Simulation summary

crystal; theory; remark; result
a-Al2O3 covered by largely disordered NbTl, with 4.5 interfacial O atoms per nm²; r2SCAN with HSE06 band edges; "a learned potential made the glass; doubtful"; p-type Schottky barrier height 3.94 eV
orthorhombic Fe3Al2Si4(001) deposited on orthorhombic MoO3(100); r2SCAN+rVV10; -; "smallest cross-interface atomic separation 1.75 Å; interface dipole -2.54 eV"
amorphous Si0.6Mg0.4O1.6 on GaN; r2SCAN with hybrid band edges; a learned potential made the glass; valence band offset of GaN with respect to Si0.6Mg0.4O1.6 1.236 eV
I4/mmm Pt2Si(100) on P63/mmc GaSe(0001); r2SCAN+rVV10; -; "smallest cross-interface atomic separation 2.64 Å; interface dipole 0.94 eV"